Computed values

Compound & Space group & System & Functional & Remark & Result \\
\hline
C2H6Cl2STe & No. 4 & lattice parameters set to C2H6Cl2SSe values & rVV10 & - & theoretical smallest direct gap 2.167 eV \\
Ta2Cr & No. 139 & uniaxial strain ε = -0.5% along [110] & HSE06 hybrid DFT & - & theoretical band gap 0.00 eV \\
As2SSe2 & No. 12 & under 1 GPa pressure & HSE06+D3(BJ) & doubtful & onset of strong absorption (10 per μm) 1.518 eV \\
Ni3As2Te2 & No. 12 & - & PET-OMat-S (machine-learned potential) & without LO-TO splitting & top optical phonon 230 cm⁻¹ \\
TiPdAl & No. 194 & - & DFT-LDA & - & bulk modulus 160 GPa \\
Fe4CoNi15 & No. 123 & under 6 GPa pressure & r2SCAN meta-GGA & - & density of states within about 0.4 eV of the Fermi level 0.709 states/eV per atom; spin polarisation near the Fermi level -60.08 %; largest spin moment on one atom 3.175 μB \\
Mn6CN2 & No. 162 & under 10 GPa pressure & MACE-MPA-0 (machine-learned potential) & - & volume 8.7 Å³ per atom \\
RuTaO4 & No. 13 & - & HSE06 hybrid DFT & - & largest spin moment on one atom 0.744 μB \\